Computed values

We ran r2SCAN on Sc3YO6 (P3m1) and found that its density ρ is 4.562 g cm⁻³, its mean nearest-neighbor separation is 2.143 Å, its unit cell dimension a is 3.449 Å, its cell parameter along the c axis is 11.30 Å and its average distance from the Sc site to its first coordination shell is 2.216 Å. We ran r2SCAN on germanium (Ge) (#63) and found that its density ρ is 4.896 g cm⁻³, its mean nearest-neighbor separation is 2.442 Å, its unit cell dimension a is 4.009 Å, its b is 11.17 Å, its cell parameter along the c axis is 13.21 Å and its average Ge-site bond length (4 nearest neighbors) is 2.462 Å. When Ge (α, Fd-3m) is measured, the density is 5.32 g/cm³. When In1 N6 Sc1 W2 (#6) is calculated with PBEsol, the density ρ is 7.236 g cm⁻³, the mean nearest-neighbor separation is 1.914 Å, the unit cell dimension a is 5.323 Å, the b is 3.481 Å, the cell parameter along the c axis is 7.949 Å and the conventional unit cell angle β is 107.7 deg. When S4 Se2 Zr3 (#156) is calculated with r2SCAN+D3(BJ), the density ρ is 4.367 g cm⁻³, the mean nearest-neighbor separation is 2.590 Å, the unit cell dimension a is 3.708 Å, the cell parameter along the c axis is 17.87 Å and the average Zr-site bond length (6 nearest neighbors) is 2.605 Å.